DFT results

DFT (r2SCAN) gives ordered Ba0.8Sr0.2O (I4/m) a calculated widest gap near the Fermi level of 2.522 eV and a calculated gap between filled and empty levels of 2.522 eV.
rVV10 gives a 2D slab of WSTe (Pm) (2 layers) an electron effective mass of 0.47 m_e.
MACE-MPA-0 (machine-learned potential) predicts that ordered BaIn0.5Ga1.5O4 (R-3m) has a highest zone-centre vibration of the computed cell of 616.3 cm⁻¹.
DFT (PBEsol) gives a lead-on-aluminum substitution (next to 6 Al, 3 Co, 4 Ir and 1 Pt) in Al5PtCo2Ir2 (P-1) (1 in 15) a density of states within about 0.4 eV of the Fermi level of 0.356 states/eV per atom.
MS2 gives a bismuth-on-tellurium substitution in K2TeBr4I2 (I4/m) (1 in 4) (remark: doubtful: the moment doesn't fit the electron count, so bands are partly filled on this k-mesh) a net spin moment of the cell of 0.744 μB and a largest spin moment on one atom of 0.098 μB.
PET-OMat-S (machine-learned potential) gives RuNi2Al3 (P4/mmm) a formation energy of -0.67 eV/atom.
DFT (PBEsol) gives Mg substituting for Si in SiO2 (P6322) (1 in 12) a net spin moment of the cell of 2 μB and a largest spin moment on one atom of 0.302 μB.
DFT-LDA predicts that the (110) surface of SnAu (Pm-3m) (14.8 Å film) (remark: doubtful: it includes the strain energy of another functional's geometry) has a surface energy of 0.61 J/m2.
HISS predicts that a (10-11) slab of Y2Mg4Ca3 (P-3m1) (12.9 Å film) has a work function of 3.04 eV.
SevenNet-0 (machine-learned potential) gives a neutral O interstitial in In4AlN2As3 (P1) (30-atom cell, from the pure elements) a formation energy of -2.24 eV.
DFT (r2SCAN) gives Fe5VTi4 (P4/mmm) (remark: doubtful) a volume of 13.4 Å³/atom.
DFT (PBEsol) gives a (110) slab of NiPtFe4 (Pmmm) (8.3 Å film) (remark: doubtful) a magnetic moment of 2.03 μB/atom.
DFT (r2SCAN) gives a (010) slab of VTiO4 (P21/m) (3.7 Å film) a magnetic moment of 0.17 μB/atom.
mBEEF predicts that a 2D slab of ZrBrCl (P21/m) (2 layers) has an ionization potential of 4.79 eV.
optB88-vdW gives Sn substituting for Ga in Ca2Cu3Ga2 (C2/m) (1 in 8) (remark: doubtful: it includes the strain energy of another functional's geometry) a substitution energy of 0.19 eV.
DFT (r2SCAN) predicts that a neutral V-on-Pt antisite in V2RhPt (Cmmm) (32-atom cell, from the pure elements) has a formation energy of 1.64 eV.
optPBE-vdW gives Al8PNAs2Bi2Sb2 (Pm) (remark: doubtful: it includes the strain energy of another functional's geometry) an energy of mixing from Al4PAsBiSb and Al4NAsBiSb in the Pm structure of 63.47 meV/atom.
DFT (r2SCAN) predicts that a (100) slab of Cu2GeSeTe2 (Imm2) (8.5 Å film) has a mean distance to the nearest neighbour of 2.427 Å, a distance between the film's outermost nuclei of 6.617 Å and a shortest distance between two atoms of 2.343 Å.
DFT (r2SCAN) gives a gallium-on-aluminum substitution (site 3 of 4) in Al7Cu3Ru4 (P4/mmm) (7.14% Ga) a density of states within about 0.4 eV of the Fermi level of 0.300 states/eV per atom.
DFT (PBEsol) gives a (100) slab of MgRb2Cl2I2 (I4/mmm) (7.6 Å film) an electron affinity of 2.14 eV.
DFT (PBEsol) predicts that the (11-20) surface of Ru2CoAg (P3m1) (5.4 Å film) (remark: doubtful) has a density of states within about 0.2 eV of the Fermi level of 1.234 states/eV per atom, a spin polarisation near the Fermi level of -24.24 % and a largest spin moment on one atom of 1.717 μB.
hybrid DFT (HSE06) gives a (100) slab of IrZr3 (I-42m) (13.3 Å film) a density of states within about 0.2 eV of the Fermi level of 0.894 states/eV per atom.
r2SCAN+SOC gives a (100) slab of RhLaSi2 (P21/m) (8.8 Å film) a density of states within about 0.2 eV of the Fermi level of 0.437 states/eV per atom.
hybrid DFT (HSE06) gives a (110) slab of PbZrO4 (I41/a) (3.7 Å film) a calculated smallest direct gap of 2.459 eV.
MS1 predicts that an indium-on-aluminum substitution (next to 1 N) in Al3Ga2N3P2 (R3m) (1 in 12) has a density of states within about 0.4 eV of the Fermi level of 0.069 states/eV per atom.
DFT (r2SCAN) predicts that a (010) slab of Pb6S2SeTe3 (C2/m) (13.2 Å film) has an electron affinity of 3.56 eV.
r2SCAN+D3(BJ) predicts that Sn2Ti2TaSe10 (P3m1) has a density of states within about 0.4 eV of the Fermi level of 0.293 states/eV per atom.
PET-OMAD-S (machine-learned potential) predicts that a neutral sulfur vacancy (next to 4 Zn) in ordered Cd0.2Zn0.8S0.4Te0.6 (Cm) (30-atom cell, from the pure elements) has a formation energy of 2.95 eV.
hybrid DFT (HSE06) predicts that a cadmium-on-copper substitution (4-fold site) in ZnCu5O8 (I-4m2) (1 in 10) (remark: doubtful: it includes the strain energy of another functional's geometry) has a substitution energy of -1.13 eV.
HISS predicts that a (10-11) slab of Mg2SrAs2 (P-3m1) (16.9 Å film) has an ionization potential of 4.33 eV.
HSE03 predicts that a neutral tin vacancy in ordered RuGe0.5Sn0.5 (P4/mmm) (32-atom cell) has a density of states within about 0.4 eV of the Fermi level of 0.251 states/eV per atom.
DFT (r2SCAN) gives a (110) slab of Ag3AuMg (Cmcm) (7.9 Å film) a calculated band gap of 0.00 eV.